HCOOH* → HCO* + OH* elementary step on ruthenium (10-15) with 1.2 1,3-cyclohexadiene molecules per square nanometre, 1.69 nm² cell, chd: 1,3-cyclohexadiene | harmonic transition-state theory on r2SCAN+rVV10//rev-vdW-DF2 (remark: the same calculation in rev-vdW-DF2 missed its lab check on clean surfaces' barriers; any barrier to entering the layer is left out) | log10 of the reactive sticking probability at 300 °C, assuming no blocking by the layer: 0.0
dissociation of adsorbed N2H4 to adsorbed NH2NH and H on Mo(110) with 2.3 preadsorbed acetylacetonate ligands per nm², 1.75 nm² cell, acac: acetylacetonate | harmonic transition-state theory on optB88-vdW//rev-vdW-DF2 (remark: the same calculation in rev-vdW-DF2 missed its lab check on clean surfaces' barriers; the layer has a lower arrangement that the search missed; any barrier to entering the layer is left out) | log10 of the reactive sticking probability at 300 °C, assuming no blocking by the layer: 0.0
dissociation of adsorbed CH3OH to adsorbed CH2OH and H on Rh(211) with 1.7 preadsorbed acetylacetonate ligands per nm², 1.78 nm² cell, acac: acetylacetonate | harmonic transition-state theory on rev-vdW-DF2 (remark: this method missed its lab check on clean surfaces' barriers; the barrier may be too high, as the path starts above the reactants' lowest state; any barrier to entering the layer is left out) | log10 of the reactive sticking probability at 300 °C, assuming no blocking by the layer: -0.4
Mo(CO)6* → Mo(CO)5* + CO* step on Si-terminated tetragonal-phase MoSi2(112) at an I pre-coverage of 4.8 nm⁻², periodic surface cell of 1.65 square nanometres | harmonic transition-state theory on RPBE//rev-vdW-DF2 (remark: may be too fast, as any rise to the separated fragments isn't counted) | log10 of the reactive sticking probability at 300 °C, assuming no blocking by the layer: -24.2